Calculated properties

## barium magnesium indium antimonide Ba₂MgIn₂Sb₄ in C2/m, #12
r2SCAN+rVV10 results
⟨q_Bader⟩(Ba): 1.29 e
⟨q_Bader⟩(Mg): 1.51 e
⟨q_Bader⟩(In): 0.26 e
⟨q_Bader⟩(Sb): -1.15 e

## intermetallic DyHg in Pm3̄m, #221
DFT (r2SCAN) results
⟨q_Bader⟩(Dy): 1.54 e
⟨q_Bader⟩(Hg): -1.54 e

## intermetallic LaMg₂Au₂Sn₂ in R3̄m, #166
DFT (r2SCAN) results
⟨q_Bader⟩(La): 1.44 e
⟨q_Bader⟩(Mg): 1.58 e
⟨q_Bader⟩(Au): -1.64 e
⟨q_Bader⟩(Sn): -0.65 e

## intermetallic ScRu₆Ga₅ in Immm, #71
DFT (r2SCAN) results
⟨q_Bader⟩(Sc): 1.53 e
⟨q_Bader⟩(Ru): -0.61 e
⟨q_Bader⟩(Ga): 0.43 e